{"compound": "3C-SiC", "space_group": "F-43m", "system": "Ga at the C position, charge -1, no free-carrier scattering", "method": "PBEsol (partly with r2SCAN force constants) + T-matrix and Boltzmann transport", "remark": "the same calculation in r2SCAN missed its lab check on dopants that give free carriers; the defect's scattering is probably a little low; may not be converged in the phonon mesh", "lattice thermal conductivity at 300 K (1e17 defects/cm³) [W/(m K)]": 479, "lattice thermal conductivity at 300 K (1e18 defects/cm³) [W/(m K)]": 452, "lattice thermal conductivity at 300 K (1e19 defects/cm³) [W/(m K)]": 353, "lattice thermal conductivity at 300 K (1e20 defects/cm³) [W/(m K)]": 188}